{"formula": "ZB GaAs", "case": "gallium-on-arsenic antisite next to a zinc atom occupying a gallium lattice site (GaAs–ZnGa), charge-state-specific ground-state geometry", "xc": "DD-r2SCAN", "defect relaxation volume for q = 0 [Å³]": 6.8, "lowest (most negative or least positive) strain derivative of the formation energy among defect orientations, (001) biaxial tension, q = 0 [meV/%]": -60, "(dE_f/dε_∥)_max over orientations, (001) biaxial strain, tension positive, q = 0 [meV/%]": -25, "rate of change of the formation energy with uniaxial-stress tensile strain along [110], q = 0, lowest value over orientations [meV/%]": -74, "dE_f/dε for uniaxial stress ∥ [110] (ε > 0 in tension, q = 0, max. over orientations) [meV/%]": 15}
{"formula": "alpha-quartz GeO2", "sg": "P3121", "case": "interstitial Pt, in the lowest form on its migration path", "xc": "DFT (r2SCAN)", "remark": "a rival form or path lies close; energies and stresses disagree on it; not checked against measurements", "defect relaxation volume for q = 0 [Å³]": 19.8}
{"formula": "baddeleyite (ZrO2)", "case": "lanthanum atom occupying a zirconium lattice site next to an yttrium atom occupying a zirconium lattice site (LaZr–YZr), charge-state-specific ground-state geometry", "xc": "hybrid DFT (HSE06)", "remark": "not checked against measurements", "defect relaxation volume for q = 0 [Å³]": 19.4, "strain derivative of the formation energy in charge state 0 under tensile biaxial strain in the (001) plane [meV/%]": -319, "dE_f/dε (uniaxial stress ∥ [100], tensile ε > 0, q = 0) [meV/%]": -69}
{"formula": "cubic BAs", "sg": "F-43m", "case": "Be on B's site next to a vacancy of B, in its lowest form at each charge", "xc": "DFT (r2SCAN)", "remark": "the spin is unsure; the pair may not be bound; not checked against measurements", "relaxation volume ΔV_rel of the -2 charge state, Fermi energy at the valence band edge [Å³]": 2.4, "relaxation volume for q = -2, E_F at the CBM [Å³]": 4.7, "lower bound over defect orientations of the formation energy change per unit tensile biaxial strain in the (001) plane, charge -2, Fermi level at VBM [meV/%]": -91, "max. slope of formation energy vs. (001) biaxial tensile strain across orientational variants of the defect, q = -2, E_F = VBM [meV/%]": 85, "lowest slope of formation energy vs. tensile strain among defect orientations, uniaxial stress along [110], charge -2, Fermi level at the valence band maximum [meV/%]": -86, "max. dE_f/dε over orientations (uniaxial stress ∥ [110], tensile ε > 0, q = -2, E_F = E_VBM) [meV/%]": 169}